| compound | space group | case | functional | remark | surface energy [J/m²] |
|---|---|---|---|---|---|
| WC-type NbN | P-6m2 | (11-20) surface, 4.4 Å film | DFT-PBE | - | 2.88 |
| CoFe(11-20) surface | P-6m2, No. 187 | 8.7 Å thick | DFT-PBE | - | 1.95 |
| HfRu2Sb2Zr(11-20) surface | R3m, No. 160 | 8.8 Å thick | PET-OMAD-S (machine-learned potential) | - | 1.47 |
| alpha-quartz GeO2 | P3221 | (0001) surface, 5.6 Å film | SevenNet-0 (machine-learned potential) | - | 1.55 |
| RhPd | R-3m | (10-11) surface, 7.0 Å film | PET-OMat-S (machine-learned potential) | - | 1.76 |
| CaF2-type CoSi2(1 1 1) surface | - | 9.3 Å thick | DFT (LDA) | doubtful: it includes the strain energy of another functional's geometry | 1.87 |
| L12 AuPd3(1 1 1) surface | Pm-3m, No. 221 | 9.1 Å thick | DFT-PBEsol | - | 1.52 |
| FeB-type BMn(0 0 1) surface | - | 4.1 Å thick | DFT-PBEsol | doubtful | 3.46 |